Computed values

| Formula | Space group | System | Functional | Remark | Result |
|---|---|---|---|---|---|
| cubic chromium monosilicide | P213, #198 | neutral H interstitial (H_{i}), simulation box of 32 atoms | DFT (LDA) | - | DOS near EF (about ±0.4 eV) 0.957 states/eV per atom; net μ_spin per cell 0.034 μ_B; maximum local spin moment 0.007 μ_B |
| η2-AlCu | - | - | DFT (LDA) | - | DOS near EF (about ±0.4 eV) 0.185 states/eV per atom |
| tetragonal ordered Hf0.5Zr0.5N | I41/amd, #141 | - | DFT-PBE | - | DOS near EF (about ±0.4 eV) 0.303 states/eV per atom |
| MnRh2Pd2In | Pm | Au substituting for Pd (next to 2 In, 3 Mn, 1 Pd and 6 Rh), 25% Au | DFT-r2SCAN | - | DOS near EF (about ±0.4 eV) 0.712 states/eV per atom; spin polarization around the Fermi energy 16.18 %; net μ_spin per cell 9.015 μ_B; maximum local spin moment 3.982 μ_B |
| TaW3Se8 | Pmm2 | neutral W interstitial, 24-atom cell | optB88-vdW | - | DOS near EF (about ±0.4 eV) 0.238 states/eV per atom |
| HfTi2N3 | P-3m1 | neutral B interstitial, 24-atom cell | DFT-PBE | - | DOS near EF (about ±0.4 eV) 0.381 states/eV per atom |
| Pt2SSe3 | P3m1 | Sb substituting for S, 1 in 4 | r²SCAN+rVV10 | - | DOS near EF (about ±0.4 eV) 0.207 states/eV per atom |
| Y3Pd4 | R-3 | - | DFT-r2SCAN | - | DOS near EF (about ±0.4 eV) 0.483 states/eV per atom |
| rhombohedral ordered Sn0.3Si0.2Ge0.5 | R3m, #160 | - | DFT-PBE | - | DOS near EF (about ±0.4 eV) 0.057 states/eV per atom |
| 1T-tantalum(IV) sulfide | - | Bi incorporated on the Ta sublattice (Bi_{Ta}), with 11.1% bismuth | r²SCAN+D3(BJ) | doubtful: the cells may differ in a second way, such as a distortion that only some of them made, so their differences needn't come from the stated change | DOS near EF (about ±0.4 eV) 0.298 states/eV per atom |
| orthorhombic ordered Si0.5Ge0.5 | Iba2, #45 | neutral Ge antisite on the Si site (Ge_{Si}), simulation box of 32 atoms | GFN1-xTB (tight binding) | - | DOS near EF (about ±0.4 eV) 0.192 states/eV per atom |
| cubic CGe7 | P-43m, #215 | - | GFN1-xTB (tight binding) | - | DOS near EF (about ±0.4 eV) 0.134 states/eV per atom; Hill shear modulus 36.23 GPa; polycrystalline Young's modulus (Hill) 94.99 GPa; maximum phonon frequency at Γ (simulation cell) 310.7 cm^-1; ΔH_mix from the Fd-3m end members C and Ge 429.0 meV atom⁻¹; polycrystalline Poisson's ratio ν (Hill average) 0.311 |
| orthorhombic Se8TaW2Zr | Pmm2, #25 | - | r²SCAN+rVV10 | - | DOS near EF (about ±0.4 eV) 0.415 states/eV per atom |
| monoclinic Co3MnO4 | C2/m, #12 | N incorporated on the O sublattice (N_{O}) (4-fold site), 1 in every 12 substituted | DFT-PBEsol | - | DOS near EF (about ±0.4 eV) 0.870 states/eV per atom; spin polarization around the Fermi energy -47.67 %; net μ_spin per cell 30.84 μ_B; maximum local spin moment 3.424 μ_B |
| monoclinic Al4BaGe2Si2Zr | P2/m, #10 | - | DFT-r2SCAN | doubtful: the k-mesh, or the interpolation on it, may be too coarse | DOS near EF (about ±0.4 eV) 0.354 states/eV per atom |
| orthorhombic C4Ge2HfSi5 | Pmm2, #25 | N incorporated on the C sublattice (N_{C}) (site 1 of 4), with 25% nitrogen | DFT-PBE | - | DOS near EF (about ±0.4 eV) 0.262 states/eV per atom |